1. polar orthorhombic (Pca2_1) Hf0.5Zr0.5O2, La on 3.12% of cation sites, Y on 3.12% of cation sites, compensating O vacancies on 1.56% of O sites, cell and ions relaxed to zero stress, single Hf15Zr15LaYO63 SQS cell: HSE06 mean static relative permittivity at constant strain 23.2, long-axis (a) static dielectric constant, strain-clamped 20.4, static dielectric constant along b at fixed strain 24.3, polar-axis (c) static dielectric constant, strain-clamped 25.0
2. 4H-SiC [P63mc], Co on C's site, 4H polytype, quasi-cubic (k) C site, charge -1, Co relaxed off the site, like an interstitial beside a vacancy, no free-carrier scattering, 1e20 defects/cm³, averaged over directions: r2SCAN + T-matrix and Boltzmann transport (remark: this method missed its lab check on dopants that give free carriers; the defect's scattering is probably a little low) phonon thermal conductivity at 200 K 240 W/(m·K), phonon thermal conductivity at 400 K 110 W/(m·K), phonon thermal conductivity at 600 K 77.3 W/(m·K)
3. α-quartz SiO2(0001) with 9.7 geminal silanols per nm², Cl atom (bonded to B; one of 3 alike) of intact adsorbed BCl3, coverage 0.70 per nm²: HSE06 ΔSCF on r2SCAN+rVV10 geometries (remark: its lab check passed, but had no case like this) BE(Cl 2p3/2) relative to E_vac of the surface prior to adsorption (single-line experimental calibration) 204.86 eV
4. glassy InGaZnO4, In atom (bonded to 5 O; to 6 O without the defect; 2.54 Å from the defect) at an O vacancy (charge +2; the missing O was bonded to 3 In and 1 Ga; nearest metals In at 2.1 Å, Ga at 2.3 Å, In at 2.5 Å, In at 3.0 Å and Ga at 3.3 Å): LAK on r2SCAN geometries (remark: such values missed their lab check, which had only other elements; a learned potential made the glass; includes a lasting rearrangement of the glass) ¹¹⁵In nuclear quadrupole coupling constant (C_Q) -199 MHz
5. Al-terminated Al3Ta(110) slab with As substituted at one Al site 1.1 Å below the surface: r2SCAN+rVV10 on rescaled rev-vdW-DF2 geometries (remark: the same calculation in rev-vdW-DF2 missed its lab check on pure metals) ΔE for host + AsH3(g) → host with As in place of one Al + 3/2 H2(g) + Al(s) -0.09 eV, energy of the impurity at this site relative to the same kind of site 4.0 Å deep (negative means more stable here) -0.45 eV
6. w-GaN:Sc with Sc at 33.3% of cation sites, (0001) film, biaxial strain ε = +1%, one Ga32Sc16N48 quasirandom cell, no domain walls: r²SCAN (remark: not checked against measurements) piezoelectric stress constant e33 1.98 C/m², piezoelectric stress constant e31 -0.47 C/m², piezoelectric stress constant e15 -0.18 C/m², clamped-film piezoelectric coefficient e31,f -1.56 C/m²
7. monoclinic HfO2, Ru in an interstitial position, defect charge of 0: r²SCAN (remark: such values missed their lab check, which had only other elements; the frozen core may make Hf's shifts 10 to 20% too large) initial-state Hf 4f core-level binding energy shift relative to the pristine crystal for an atom 4.8 Å from the defect center -0.18 eV
8. bare TiN(100) versus amorphous SiO2 with 4.1 OH per nm², initial uptake of tricarbonyl(trimethylenemethane)ruthenium after the inhibitor acetylacetone (enol) (100 Pa; a full layer wherever it stays), precursor at 10 Pa: transition-state theory on rev-vdW-DF2//r2SCAN+rVV10 (no better than guessing on published processes) (remark: this method missed its lab check on sticking probabilities; first steps on ideal surfaces, not a film's selectivity; one patch of a glass that a learned potential made; the limits are for a further step that takes 1 s or no time; the reference surface relaxed to a lower form; the slab has a lower form; this approach missed its lab check on selectivity; uptake on TiN(100) may be too low) lower limit of lg(r_TiN(100)/r_SiO2) at 250 °C -29.3, lower limit of lg(r_TiN(100)/r_SiO2) at 350 °C -24.7, log10 of the TiN(100)/SiO2 uptake rate ratio, upper limit, at 250 °C -26.9, log10 of the TiN(100)/SiO2 uptake rate ratio, upper limit, at 350 °C -20.7
9. HfZrO4 [Pc], F on O's site next to Mg on Hf's site, polar orthorhombic phase, Hf and Zr in alternate (001) planes, charge -1, on the O site with 2 Hf at 2.04 to 2.13 Å and 1 Zr at 2.17 Å, atom: F with 1 Mg at 2.09 Å, 1 Hf at 2.25 Å, 1 Zr at 2.29 Å and 3 O at 2.52 to 2.68 Å, part of the defect: r²SCAN F Bader charge q (ground state) -0.83 e
10. AuGa [Pnma, orthorhombic], r²SCAN geometry, b < a < c setting: HSE06 resistivity–mean free path product for transport along a, constant-λ approximation 9.63 ×10⁻¹⁶ Ω m², ρ₀λ product along b (constant mean free path approximation) 14.7 ×10⁻¹⁶ Ω m², ρλ along the c axis at constant λ 19.3 ×10⁻¹⁶ Ω m², resistivity scaling figure of merit ρλ (constant-λ approximation, from orientation-averaged σ) 13.4 ×10⁻¹⁶ Ω m²
11. gaseous VO2F, name: fluorodioxovanadium: ωB97M-V//ωB97X-D3(BJ) (remark: not checked against measurements; unsure, as CCSD(T) disagrees; the double hybrid and the other functionals disagree) anion vertical detachment energy 3.27 eV
12. alpha-Al2O3 [R-3c], interstitial Si: DD-RSH-CAM (remark: a lower state may be missing; the host's gap may be too wide; this method missed its lab check) transition level ε(+2/0) measured from the VBM 7.26 eV, transition level ε(+2/0) measured down from the CBM 2.72 eV, transition level ε(0/−2) measured from the VBM 8.45 eV, transition level ε(0/−2) measured down from the CBM 1.53 eV, transition level ε(−2/−4) measured from the VBM 8.81 eV, transition level ε(−2/−4) measured down from the CBM 1.17 eV
13. Si, Cl on a lattice site, charge +1, defect conc. 1E20 cm-3, w/o free-carrier scattering: r2SCAN + T-matrix and Boltzmann transport (remark: this method missed its lab check on dopants that give free carriers; rough, as its electronic state depends on the k-points; rough, as an atom is too loosely held to be harmonic; its structure depends on the supercell's size) reduction in lattice thermal conductivity at 300 K 65 %, Δ(1/κ) at 300 K 11 m K/kW
14. OSG (SiCOH) with two methyl groups per three Si atoms (modeled as Si27C18O45H54), reaction Si-O + HCl → Si-Cl + H-O of one molecule with one Si-O bond, for one 1.63 Å Si–O bond selected for low transition-state energy, attacked Si coordinated by 3 O and 1 C, leaving O by 2 Si, Si–O–Si angle 140°: rev-vdW-DF2 on r2SCAN+rVV10 geometries (remark: not checked against measurements; the glass is a bond-switching model) energy of the pre-reaction complex relative to the gas-phase molecule and the bare glass -0.33 eV
15. TiO2(110) (rutile, initially clean) following 1:2 O-to-F exchange of 0.9 O/nm², reaction O(surface) + F2(g) → 2 F(surface) + 1/2 O2(g), in-plane supercell area: 1.15 nm2: r2SCAN+rVV10 (remark: not checked against measurements; a rebuilt layer, which a real surface needn't reach; sensitive to the slab's thickness) average reaction energy from zero to this coverage -5.20 eV
16. 6-atom Ru cluster on θ-TaN(0001) with a full layer of NH in the sites of the next N: PBEsol (remark: an idealized termination; the same calculation in r2SCAN+rVV10 missed its lab check; reactions weren't searched for, so a lower one may exist) relative energy of the surface-bond-cleaving geometry versus the lowest-lying intact geometry -1.71 eV
17. β-Ga2O3, As at the Ga position, Ga(oct) site, charge state 0, [defect] = 1 × 10²⁰ cm⁻³: HSE06 (partly with r2SCAN force constants) + T-matrix and Boltzmann transport (remark: the same calculation in r2SCAN missed its lab check; the longest shear waves are probably too slow) average mass-only phonon-defect scattering rate at 1 THz 0.00045 ns⁻¹
18. CO2 on Mo(110): detailed balance with unit sticking on rev-vdW-DF2 (remark: this method missed its lab check on binding energies) log10 of the desorption rate constant in s⁻¹ at 200 °C 0.1, log10 of the desorption rate constant in s⁻¹ at 300 °C 3.0, log10 of the desorption rate constant in s⁻¹ at 400 °C 5.0
19. reaction Al(N(CH3)2)2(Cp)* → Al(N(CH3)2)(Cp)* + N(CH3)2* on Al-terminated RuAl(100): harmonic transition-state theory on r2SCAN+rVV10//rev-vdW-DF2 (remark: the same calculation in rev-vdW-DF2 missed its lab check on barriers) log10(k_f/s⁻¹) at 200 °C 3.5, log10(k_f/s⁻¹) at 300 °C 5.3, log10(k_f/s⁻¹) at 400 °C 6.5, log10 of the reverse reaction rate per site in s⁻¹ at unit coverages and 300 °C 9.2, log10 of the reactive sticking coefficient at 300 °C 0.0
20. *HCN → *CN + *H on the Al/Ni-terminated NiAl(110) facet: optB88-vdW//rev-vdW-DF2 (remark: not checked against measurements) reaction energy for separately adsorbed reactants and products 0.00 eV
21. ZrCl2(NH2) → ZrCl2 + NH2 (gas phase): CCSD(T)//ωB97X-D3(BJ) (remark: not checked against measurements) D_0 4.60 eV
22. H3PO4-facilitated splitting of the Si–N linkage of Si(NH2)F2-NH2 (a molecular model of silicon nitride) by water in aqueous media, associative attack at 1 molar etchant, with 3 more water molecules included explicitly: ωB97M-V/SMD//B3LYP-D4 (remark: this method missed its lab check) electronic energy of the sixth intermediate relative to the separated reactants (adduct) -167.5 kJ/mol, electronic energy of the seventh transition state relative to the separated reactants (Si-N breaks) -99.4 kJ/mol, product complex (PC) electronic energy relative to infinitely separated reactants -172.1 kJ/mol
23. gaseous CoH(NH2)(CO)2(NO): ωB97X-D3(BJ) (remark: spin-contaminated; a species has a lower, rearranged form) total dipole moment 1.00 D
24. a-SiCN:H (39 at.% H, Si36N22C28H54), reaction Si-CH3 + NH3 → Si-NH2 + CH4 of one molecule with one Si-CH3 bond, at one 1.85 Å bond picked for a low product, with the attacked Si bonded to 2 N and 2 C, and the leaving C to 3 H and 1 Si at angles of 108°, 110° and 114° to the bond, in the product: r2SCAN+rVV10 (remark: the glass is a bond-switching model) separation between the Si under attack and the incoming molecule's N 1.70 Å